Computed values

A substitutional Sn impurity at the Ti site (next to 3 C and 3 N) in Ti₂Mo₂CN₃ (#156) (1 out of 8) was studied in r2SCAN meta-GGA (remark: doubtful: the cells may differ in a second way, such as a distortion that only some of them made, so their differences needn't come from the stated change), where its ΔE_sub equals 5.7 eV.